DFT results

r2SCAN predicts that the (102) surface plane of tetragonal La-Pt-Ga-Al compound LaPtGa₂Al₄ (P4/mmm, #123) (terminated by Al over Ga) has a surface energy γ of 1.19 J m-2.

r2SCAN+rVV10 gives tetragonal iron vanadium selenide FeVSe₂ (P4̄m2, #115) a M_tot (monolayer) of 1 μB per formula unit, a layer thickness between outermost atomic planes of 3.22 angstrom, a strain ε of the layer when freed from the bulk of -0.2 %, a basal spacing of the crystal of 5.94 angstrom and a minimum interatomic separation between neighbouring layers of 3.80 angstrom.

r2SCAN gives monoclinic BaSe₂O₅ (barium diselenite) (P2₁/c, #14) a cell volume per atom of 16.4 A^3/atom.

HSE06 predicts that the complex formed by a silicon-site vacancy and interstitial hydrogen (V_Si–Hᵢ) in α-quartz silica has a binding energy of the complex (positive if bound) for Fermi energy at the valence band edge of 1.84 eV and a binding energy of the complex (positive if bound) for neutral pair from neutral constituents of 5.06 eV.

r2SCAN gives the (100) surface plane of monoclinic Y-Pd-Au compound Y₂PdAu (P2₁/m, #11) (terminated by 2 Y over PdAu) an E_vac − E_F of 3.08 eV.

r2SCAN predicts that the (001) surface of Ru2Ge3 (P-4c2) (ending in 2 Ge over Ru and, on the other side, ending in Ru over 2 Ge) has a mean specific surface energy of 2.08 J m-2 and a half the trace of the mean surface stress tensor (tensile positive) of -0.4 N/m.

HSE06 predicts that the (011) surface plane of monoclinic LiO₄SiY (P2₁/c, #14) (terminated by Li over O, from the bulk band edges) has a conduction band minimum below the vacuum level of -0.13 eV.

r2SCAN predicts that a randomly substituted solid solution of Ca₂Ge₀.₃₇₅Si₀.₆₂₅O₄ (Pnma, #62) has an average nearest-neighbor distance d(Ge–O) of 1.76 angstrom and an average nearest-neighbor distance d(Si–O) of 1.64 angstrom.

HSE06 predicts that the (010) surface plane of monoclinic BaCr₂O₇ (barium dichromate) (C2/c, #15) (terminated by 2 O over 4 O, 2 O and 2 Cr, from the bulk band edges) has an IP of 9.63 eV.

r2SCAN gives one barium and one tin atom with their lattice sites swapped in tetragonal Ba-Ir-Sn compound BaIr₄Sn₆ (I4̄2m, #121) (charge: 0) an energy required to interchange two atoms on nearby lattice sites of 2.96 eV.

r2SCAN+U on a learned potential's paths gives praseodymium vacancy migration in trigonal CrO₆PrTe (P3̄1c, #163) (ion charge: 3, path: the easiest) a barrier height for migration of 3.76 eV.

r2SCAN+U gives the (101̄0) surface plane of trigonal CrLaO₆Te (P3̄1c, #163) (terminated by Cr (out of CrTe) over half a layer of O, half a layer of O, Te (out of CrTe) and La₂O₄) a surface energy γ of 1.29 J m-2.

r2SCAN gives the (010) surface plane of monoclinic Cs₃O₁₂S₃Yb (Cc, #9) (terminated by Cs (out of CsO) over O (out of CsO) and Cs, from the bulk band edges) a conduction band minimum below the vacuum level of 4.79 eV.

r2SCAN+rVV10 with HSE06 band edges predicts that a selenium-site vacancy (V_Se) in monoclinic ordered AgInTe₀.₅Se₁.₅ (C2, #5) (2b site (0, 0.76, 0.5), under growth conditions most favorable to the defect) (remark: further charges may be stable) has a formation energy E_f of the defect with charge +2 for a Fermi level at the top of the valence band of 1.22 eV, a formation energy E_f of the defect with charge 0 for a Fermi level at the top of the valence band of 1.33 eV, a formation energy E_f of the defect with charge -1 for a Fermi level at the top of the valence band of 2.33 eV and a formation energy E_f of the defect with charge -2 for a Fermi level at the top of the valence band of 3.58 eV.

r2SCAN+rVV10 with HSE06 band edges predicts that N on S's site in orpiment (As2S3) (P21/c) (site 4e at 0.39 0.62 0.9) has a transition level ε(0/-1) measured from the VBM of 0.80 eV and a transition level ε(0/-1) measured down from the CBM of 1.92 eV.

HSE06 gives silicon replacing aluminum (Si_Al) in monoclinic gallium aluminum arsenide GaAl₂As₃ (Cc, #9) (position 4a, x/a = 0.0, y/b = 0.25, z/c = 0.5) a transition level ε(+1/0) measured from the VBM of 2.04 eV and a transition level ε(+1/0) measured down from the CBM of 0.04 eV.